First-principles data

amorphous InGaZnO4 of low density (5.24 g/cm³), In atom (bonded to 5 O; 2.70 Å from the defect) at interstitial H (charge -1; as H on metal; nearest metals Ga at 1.6 Å, Ga at 2.5 Å, In at 2.7 Å, Ga at 3.2 Å and Ga at 3.8 Å) by LAK on r2SCAN geometries (remark: such values missed their lab check, which had only other elements; a learned potential made the glass; usually not the lowest form at this charge) => nuclear quadrupole interaction constant C_Q(¹¹⁵In) 136 MHz
non-crystalline Si3N4 with 4.3 surface NH2 and 4.3 surface NH per square nanometer, reaction [C2H3O2]* + MoO2Cl2 → Cl* + [C2H3O2]MoO2Cl at a full inhibitor layer of acetic acid (bound by AcOH + NH2* → C2H3O2* + NH3; 4.3 per nm²), supercell area of 1.16 nm² by optB88-vdW//r2SCAN+rVV10 (remark: not checked against measurements; from a constrained structure, not a true saddle; its edge-sharing tetrahedra may be unusually reactive; one patch of a glass that a learned potential made; the slab has a lower form) => ETS relative to the separated reactants 0.90 eV, activation barrier from the adsorbed state 1.94 eV
decomposition of adsorbed CH3CH(CH3)NCCHNC(C)CH3 to adsorbed CH3CH(CH3)NCCHN and adsorbed CH3CC on Al/Co-terminated CoAl(110) by harmonic transition-state theory on RPBE//rev-vdW-DF2 (remark: the program warned about an electronic state) => log10 of the forward rate coefficient in s⁻¹ at 200 °C 4.2, log10 of the forward rate coefficient in s⁻¹ at 300 °C 5.9, log10 of the forward rate coefficient in s⁻¹ at 400 °C 7.0, common logarithm of the rate constant of the back reaction in s⁻¹ per site, at 300 °C and unit coverages 3.4
gaseous AlHEt, name: ethylhydridoaluminium by r2SCAN-D4//ωB97X-D3(BJ) => adiabatic ionization potential 6.66 eV
V_Te in free-standing monolayer GaTe by r2SCAN+rVV10+SOC (remark: such values missed their lab check) => acceptor level (-/0) above Ev 1.31 eV, acceptor level (-/0) below Ec 0.40 eV, charge-state transition energy E(0/-1) on the absolute vacuum scale -4.09 eV, double acceptor level (2-/-) above Ev 1.92 eV, double acceptor level (2-/-) below Ec -0.21 eV, charge-state transition energy E(-1/-2) on the absolute vacuum scale -3.49 eV
Mo (Im-3m), Al-N pair (Al on Mo's site and interstitial N), 108-site supercell, 1.83 Å apart, sharing 4 host neighbours, N beside 5 Mo by RPBE on rescaled r2SCAN geometries (remark: not checked against measurements; the interaction reaches far, so further shells and periodic images may matter) => binding energy (positive for attraction) 0.589 eV
reaction C2H6* → 2 CH3* on Al-terminated θ-CuAl2(001) by rev-vdW-DF2 => breaking C–C bond length in the transition state 2.19 Å, magnitude of the imaginary frequency at the transition state in the rigid-slab approximation 636 1/cm, q_Bader(ads) at the TS -0.51 e, change in forward activation energy on including zero-point energy -0.15 eV
α-cristobalite SiO2(101) terminated by 4.9 non-geminal single silanol groups per nm², reaction O-Sn(NMe2)3* → O-Sn(NMe2)(NMeCH2)* + HNMe2 (hydrogen transfer between ligands; following O-H* + Sn(NMe2)4 → O-Sn(NMe2)3* + HNMe2; the grafted Sn is bonded to one O of the surface), surface supercell of 1.63 nm² by rev-vdW-DF2//r2SCAN+rVV10 (remark: not checked against measurements; other bonds change too) => reaction energy to the separated products -0.04 eV, ΔE(ads. products), pre-desorption reaction energy -0.26 eV, ΔE_des of the gaseous product 0.22 eV
gas-phase dissociative ionization e⁻ + TaCl4(SMe) → TaCl4 + SMe⁺ + 2 e⁻ by ωB97M-V//ωB97X-D3(BJ) (remark: not checked against measurements) => 0 K thermochemical threshold energy 11.80 eV
a free-standing (01-12) film of 8 cation layers cut from α (corundum, R-3c) Al2O3, indexed on a 4.8 × 4.8 × 13.0 Å cell, at +2% biaxial strain, bare by r2SCAN+rVV10 (remark: not checked against measurements) => surface formation energy (mean of both faces, relative to the equally strained crystal) 2.13 J/m^2, energy relative to the bulk α (corundum, R-3c) phase without strain 446.1 meV per cation, energy of the equally strained crystal that it was cut from relative to the bulk α (corundum, R-3c) phase without strain 25.0 meV per cation, absolute vacuum-level difference between the two surfaces 0.00 eV
bare ruthenium (0001) substrate, band of the Hf-Cl stretch of Cl bonded to Hf (one mode per cell) at the reacting site after the step HfCl4 → HfCl3* + Cl*, simulation cell of 1.0 nm² by r2SCAN+rVV10 (remark: not checked against measurements; the product may have lower forms) => out-of-plane IR intensity per cell 25 km/mol
Th3P4-type La3Se4, r2SCAN-optimized geometry by HSE06 + Boltzmann transport with a constant relaxation time (remark: the same calculation in r2SCAN missed its lab check on Hall coefficients for a constant mean free path; without dispersion, so weakly bound layers or chains may lie too far apart) => ordinary RH at 295 K (low-field limit, negative if electron-like) -13.0 ×10⁻¹⁰ m³/C
Si substitution for Rh at the coincidence-lattice interface between RhAl(110) and O-terminated α-quartz SiO2(0001), areal solute density 1/1.25 nm⁻², commensurate 10:6 surface cells, θ = 0°, ε(SiO2) = 0.9%, -1.1% by DFT (r2SCAN) (remark: not checked against measurements; an idealized interface, with no sites tried inside the SiO2; the partner has distorted; the conductor would break within itself first; the fracture surfaces are metastable; the bare oxygen-rich face may have a lower form) => ΔEFS of a substitutional solute, bulk RhAl site to RhAl fracture surface (negative if bound) -5.17 eV
MoSi2 (molybdenum disilicide), surface step with line direction [3-31] on the (110) plane, C11b structure, unreconstructed, one layer high, from the vicinal (2 1 -3) surface with terraces 3.4 Å wide by DFT-PBEsol => E_step(unrelaxed) − E_step(relaxed) per step period 203 meV, additional missing neighbours per period along the step compared with the terraces (within 3.13 Å) 6, step-edge repeat length 7.82 Å, height of the surface step 2.26 Å
Hf3Nb2Ga3 (P6_3/mcm, no. 193), r2SCAN-optimized geometry by r2SCAN+SOC => product of bulk resistivity and electron mean free path for current along a, with constant mean free path 35.1 ×10⁻¹⁶ Ω m², ρ₀λ product along c (constant mean free path approximation) 26.1 ×10⁻¹⁶ Ω m², resistivity scaling figure of merit ρλ (constant-λ approximation, from orientation-averaged σ) 31.5 ×10⁻¹⁶ Ω m²
transition state of the gas-phase oxidative addition RhCp + H2O → RhHCp(OH), on the triplet surface by ωB97X-D3(BJ) => imaginary frequency magnitude 1104 1/cm, net charge of the first reactant fragment from Hirshfeld population analysis 0.15 e, net spin population (α − β) on the first reactant moiety 1.76
amorphous 3:1:2 indium-gallium-zinc oxide, O atom (neighbours Zn at 1.89 Å (which has 4 O), Zn at 1.99 Å (5 O), In at 2.15 Å (5 O), In at 2.39 Å (4 O); 3.57 Å from the defect) at an O vacancy (charge 0; the missing O was bonded to 2 In and 1 Ga; nearest metals In at 1.7 Å, In at 1.9 Å, Ga at 2.3 Å, In at 3.3 Å and In at 3.7 Å), 1 eV broadening, energies calibrated against the measured ZnO peak by LAK with a full core hole on r2SCAN geometries (remark: such values missed their lab check; a learned potential made the glass; it may ionize in a larger cell) => oxygen K-edge photoabsorption onset (defined by σ reaching 0.25 Mb) 531.40 eV, O K-edge XAS centroid (528–548 eV) 538.49 eV, energy of the 1st of 3 peaks in the oxygen K-edge X-ray absorption spectrum 533.5 eV, position of the 2nd of 3 oxygen K-edge absorption peaks 538.2 eV, O K-edge XANES peak position (peak 3 of 3) 540.6 eV
gaseous ZrF3, name: zirconium trifluoride by binary-encounter-Bethe (BEB) theory on Hartree-Fock orbitals with an ωB97M-V threshold (remark: not checked against measurements; Hartree-Fock's electronic state may differ from DFT's) => electron-impact ionisation rate coefficient for Maxwellian electrons at kT = 2 eV 2.1e-16 m³/s, electron-impact ionisation rate coefficient for Maxwellian electrons at kT = 3 eV 1.2e-15 m³/s, electron-impact ionisation rate coefficient for Maxwellian electrons at kT = 5 eV 6.5e-15 m³/s, electron-impact ionisation rate coefficient for Maxwellian electrons at kT = 10 eV 3.4e-14 m³/s
gas-phase reaction SiMe(NMe2)3 → SiMe(NMe2)2 + NMe2 by a collision-limit estimate on PBE0-D3(BJ) (remark: not checked against measurements) => log10 k∞ (s⁻¹), upper bound, 200 °C -21.8, log10 k∞ (s⁻¹), upper bound, 300 °C -14.4, log10 k∞ (s⁻¹), upper bound, 400 °C -9.2
amorphous 5:1:6 indium-gallium-zinc oxide, In atom (bonded to 5 O; to 6 O without the defect; 2.38 Å from the defect) at an O vacancy (charge +2; the missing O was bonded to 2 In and 1 Zn; nearest metals Zn at 2.1 Å, In at 2.4 Å, In at 2.4 Å, Zn at 3.0 Å and In at 3.3 Å) by DFT (r2SCAN) (remark: such values missed their lab check, which had only other elements; a learned potential made the glass; includes a lasting rearrangement of the glass) => nuclear quadrupole interaction constant C_Q(¹¹⁵In) -287 MHz, electric field gradient asymmetry parameter 0.61
non-crystalline HfF4, reaction HfI3* + F* + HI(g) → HfI4* + HF(g) at a top Hf atom (originally bonded to 6 F), cell area 1.39 nm² by r2SCAN+rVV10 (remark: not checked against measurements; a state may be metastable; one site of one small amorphous model) => reaction energy of the ligand's uptake 1.16 eV
hydroxylated monoclinic HfO2 (-111) facet with 2.3 terminal OH and 2.3 μ-OH groups per nm², N atom (in C4H13HfN2; bonded to 2 C and Hf, and to Hf of the surface) of the adsorbed product of the step O-Hf(NMe2)3* → O-HfH(NMe2)2* + MeN=CH2 (earlier: Hf(NMe2)4 binds at O-H and loses NMe2 as HNMe2), 0.76 nm⁻² coverage by r2SCAN on r2SCAN+rVV10 geometries (remark: the product may have lower forms) => Bader charge on N in the ground state -1.30 e, net Bader charge of the core-ionized nitrogen atom, core-hole charge included -1.21 e, core-hole-induced increase in the adsorbate's Bader electron count (overestimates CT) 0.23
gas-phase reaction SiEtF3 → SiF3 + Et by PBE0-D3(BJ) => length of the Si-C bond to the dissociating ligand before dissociation 1.834 Å, Σ(Wiberg-Mayer bond orders) to the leaving ligand 0.85, relaxed force constant of the bond that breaks 323 N/m, q_Bader(LG), reactant (LG = leaving group) -0.65 e, vertical electronic dissociation energy (unrelaxed fragments) 441 kJ/mol
additional Sb atom in porous low-k organosilicate (SiCOH) containing two CH3 groups for every three Si, mean over the most stable site of each cell by r2SCAN+rVV10 on r2SCAN geometries (remark: not checked against measurements; the glass is a bond-switching model) => double donor level (+/2+) above Ev 0.32 eV, donor level (0/+) above Ev 2.38 eV, acceptor level (-/0) above Ev 4.75 eV